Simulation summary

NaSb3O9 (P6/mmm), +2% biaxial strain parallel to (0001) by PET-OMat-S (machine-learned potential) → ΔE vs. the undeformed cell 11.98 meV/atom, direction-averaged in-plane stress σip (positive for tension) 6.191 GPa
ordered AlP0.5As0.5 (R3m) by SevenNet-0+D3(BJ) (machine-learned potential) → average volume per atom 21 Å³ per atom